r2SCAN+rVV10 predicts that AgTl₂PTe₄ (I4̄2m) has a ρ_calc of 7.19 g cm⁻³, an E_hull (compound itself excluded from the hull) of 49 meV atom⁻¹ and an atomisation energy per atom of 2.79 eV per atom.
r2SCAN predicts that Eu2HgO4 (C2/m) has an average volume per atom of 19 A^3/atom.